DFT results

At the HSE06 level, vacant O site near the boundary between non-crystalline La2O3 and non-crystalline HfO2 (3.2 Å into the amorphous HfO2 from interface 2, at a site bonded to 3 Hf) (remark: one site in one model; the glass itself may hold the carrier; this method missed its lab check; includes rebonding) shows an unrelaxed trap level (0 → -1, initial-state geometry) above the valence band top of amorphous La2O3 of 4.86 eV, a Franck-Condon relaxation energy in charge state -1 after the vertical transition from 0 of 0.82 eV, an unrelaxed trap level (-1 → 0, initial-state geometry) above the valence band top of amorphous La2O3 of 3.25 eV, a Franck-Condon relaxation energy in charge state 0 after the vertical transition from -1 of 0.79 eV and a total mass-weighted displacement, 0/-1 of 11.9 amu^½ Å.